Calculated properties

## bare InN(11-20) surface, reaction Mg(C5H5)2(g) → MgC5H5* + C5H5* (dissociative adsorption; MgC5H5 goes to the N atom and C5H5 to the In atom) at two top atoms that face each other across a trough (bare In and bare N), surface cell area 1.40 nm²
HSE06-D3(BJ)//r2SCAN+rVV10 results
remark: r2SCAN+rVV10 missed its lab check on barriers; a higher saddle may lie on the way; a lower path may exist; the saddle may be that of another motion
ΔE‡ (from the adsorbed state): 1.43 eV
transition state energy with respect to the isolated reactants: -0.90 eV
reverse barrier height with respect to an intermediate: 0.61 eV

## [Ni(HO2)(H2O)5]²⁺/[Ni(HO2)(H2O)5]⁺ couple in aqueous solution, ligand, in any protonation state: peroxide
r2SCAN-D4/SMD//B3LYP-D4 with 12 explicit outer waters results
remark: the method's mean absolute error on like measurements is 0.30 V; a ligand is largely a radical, so the oxidation state is only formal
standard redox potential (vs. SHE): 1.05 V